DFT results

- hydrogenated amorphous SiCN with 39 atomic percent hydrogen (simulated as Si36N22C28H54), reaction Si-N + HF → Si-F + H-N of one molecule with one Si-N bond, at one 1.77 Å bond picked as typical, with the attacked Si bonded to 1 N and 3 C, and the leaving N to 3 Si at angles of 113° and 119° to the bond, in the product: r2SCAN+rVV10 (remark: the glass is a bond-switching model) distance from the attacked Si to the leaving N 3.26 Å, distance from the attacked Si to the molecule's F 1.63 Å, distance from the molecule's F to the transferred H 1.89 Å, distance from the leaving N to the transferred H 1.02 Å
- amorphous Si2N2O, reaction Si-N + HBr → Si-Br + H-N of one molecule with one Si-N bond, at one 1.87 Å bond picked for a low product, with the attacked Si bonded to 1 O and 3 N, and the leaving N to 3 Si at angles of 89° and 153° to the bond, in the product: r2SCAN+rVV10 (remark: a learned potential made the glass) distance from the attacked Si to the leaving N 3.08 Å, distance from the attacked Si to the molecule's Br 2.27 Å, distance from the molecule's Br to the transferred H 3.28 Å, distance from the leaving N to the transferred H 1.01 Å